First-principles data

Compound, Case, Functional, Remark, Result
Q³ α-cristobalite SiO2(101) surface (4.9 SiOH nm⁻²), "band of the rock of CH3 bonded to Si (the highest in wavenumber of 3 such; 3 modes per cell) at the reacting site before the step O-SiMe3* + SiH2Cl2 → O-SiH2Cl* + SiMe3Cl (earlier: SiMe3(NMe2) binds at O-H and loses NMe2 as HNMe2), supercell cross-section 1.6 nm²", r2SCAN+rVV10, not checked against measurements, surface-normal component of the infrared intensity per cell 36 km/mol
amorphous oxide of In and Ga in the atomic ratio 1:5, "O atom (bonded to 1 In and 2 Ga; 3.22 Å from the defect) at interstitial H (charge +1; as a hydroxyl; nearest metals Ga at 2.4 Å, In at 2.6 Å, Ga at 2.7 Å, Ga at 2.9 Å and Ga at 3.0 Å)", HSE06 on r2SCAN geometries, "such values missed their lab check; a learned potential made the glass; the sign means little, as η is near 1", C_Q (e²qQ/h) of ¹⁷O 3.39 MHz
alpha-alumina, "rhenium substituting for aluminum, charge -1, spin 1/2, about C1 symmetry, nucleus: Re with 6 O at 2.08 to 2.13 Å, part of the defect and with the most spin", PBEsol on HSE06 geometries, "transition-metal guests' couplings missed their lab check; the orbital term is left out, and may be large", anisotropic ¹⁸⁷Re hyperfine constant b (A∥ = a + 2b) -229 MHz
bare β-Si3N4(0001), "reaction SiCl3* → SiCl2* + Cl* (further dissociation; following Si2Cl6 → SiCl3* + SiCl3*; the grafted Si is bonded to one N of the surface; SiCl3 = trichlorosilyl), 1.50 nm² cell", HSE06-D3(BJ)//r2SCAN+rVV10, not checked against measurements; other bonds change too; the starting surface has a lower form, "reverse barrier height E_b,rev 3.64 eV"